Computed values

We ran DFT-r2SCAN on Sr4Nb2O9 in P1 and found that its average Bader volume per Sr atom is 17.4 Å3, its average Bader volume per Nb atom is 10.7 Å3 and its average Bader volume per O atom is 16.8 Å3.
When Y3Co2Ag in P4/mmm is calculated with DFT-r2SCAN, the average Bader volume per Y atom is 16.4 Å3, the average Bader volume per Co atom is 24.1 Å3 and the average Bader volume per Ag atom is 28.4 Å3.
When Ag5Zn8 in I-43m is calculated with DFT-r2SCAN, the average Bader volume per Ag atom is 17.5 Å3 and the average Bader volume per Zn atom is 14.1 Å3.
We ran DFT-r2SCAN on monoclinic In3Au2Sr in C2/m, #12 and found that its average Bader volume per Sr atom is 20.5 Å3, its average Bader volume per Au atom is 29.6 Å3 and its average Bader volume per In atom is 22.8 Å3.
When tetragonal Al2Ir2Sc in P4/mbm, #127 is calculated with DFT-r2SCAN, the average Bader volume per Sc atom is 11.1 Å3, the average Bader volume per Ir atom is 27.4 Å3 and the average Bader volume per Al atom is 5.3 Å3.
When C14H13IN2O3 in P-1 is calculated with r²SCAN+rVV10, the average Bader volume per C atom is 10.0 Å3, the average Bader volume per H atom is 6.2 Å3, the average Bader volume per O atom is 14.5 Å3, the average Bader volume per N atom is 11.0 Å3 and the average Bader volume per I atom is 45.5 Å3.
We ran r²SCAN+rVV10 on triclinic C26H24Cl2N8NiO10S2 in P-1, #2 and found that its average Bader volume per Cl atom is 5.4 Å3.
When hexagonal La2SrGe6 in P6/mmm, #191 is calculated with DFT-r2SCAN, the average Bader volume per Sr atom is 19.4 Å3, the average Bader volume per La atom is 23.9 Å3 and the average Bader volume per Ge atom is 25.6 Å3.
When rhombohedral Ni3TeO6 in R-3, #148 is calculated with r²SCAN+U, the average Bader volume per Ni atom is 9.5 Å3, the average Bader volume per Te atom is 8.4 Å3 and the average Bader volume per O atom is 12.0 Å3.
When monoclinic FeCu2F6 in P21/c, #14 is calculated with r²SCAN+U, the average Bader volume per Cu atom is 9.5 Å3, the average Bader volume per Fe atom is 9.5 Å3 and the average Bader volume per F atom is 13.6 Å3.
When Ti4NbCo in C2/m is calculated with DFT-r2SCAN, the average Bader volume per Ti atom is 13.1 Å3, the average Bader volume per Nb atom is 22.9 Å3 and the average Bader volume per Co atom is 20.7 Å3.
We ran DFT-r2SCAN on monazite-type NdAsO4 and found that its average Bader volume per Nd atom is 16.1 Å3, its average Bader volume per As atom is 7.5 Å3 and its average Bader volume per O atom is 14.1 Å3.
We ran r²SCAN+rVV10 on monoclinic C4H2N2O2STl2 in P21/c, #14 and found that its average Bader volume per Tl atom is 28.4 Å3, its average Bader volume per C atom is 7.6 Å3, its average Bader volume per O atom is 15.5 Å3, its average Bader volume per N atom is 13.7 Å3, its average Bader volume per H atom is 4.2 Å3 and its average Bader volume per S atom is 24.8 Å3.
We ran DFT-r2SCAN on monoclinic Pt5PdSc4 in C2/m, #12 and found that its average Bader volume per Sc atom is 10.3 Å3, its average Bader volume per Pd atom is 17.8 Å3 and its average Bader volume per Pt atom is 23.5 Å3.
We ran DFT-r2SCAN on Sc4CuAu3 in R-3m and found that its average Bader volume per Sc atom is 11.1 Å3, its average Bader volume per Cu atom is 20.9 Å3 and its average Bader volume per Au atom is 28.5 Å3.
We ran DFT-r2SCAN on Ho3Co11B4 in P6/mmm and found that its average Bader volume per Ho atom is 14.3 Å3, its average Bader volume per Co atom is 12.1 Å3 and its average Bader volume per B atom is 8.3 Å3.